Calculated properties

DFT (PBEsol) gives the band of the umbrella of GeH3 bonded to Ge (one mode per cell) at the reacting site after the step GeH4(g) → GeH3* + H* (at the two atoms of one dimer (bare Ge and bare Ge)) on otherwise H-covered Si(001)-2×1 (2.4 nm² cell) (remark: not checked against measurements; the product may have lower forms; rough, from few k-points) an infrared intensity (per cell, summed over both in-plane directions) of 170 km/mol.
DFT (PBEsol) gives the band of the rock of CH2 bonded to C and Si (the higher in wavenumber of 2 such; one mode per cell) at the reacting site after the step O-H* + Si(nPr)(OMe)3 → O-Si(nPr)(OMe)2* + MeOH on SiO2 (amorphous, surface OH: 4.1 nm⁻²) (1.5 nm² cell) (remark: not checked against measurements; one small patch, and a learned potential made the glass; the product may have lower forms; rough, from few k-points) an infrared intensity (per cell, summed over both in-plane directions) of 13 km/mol.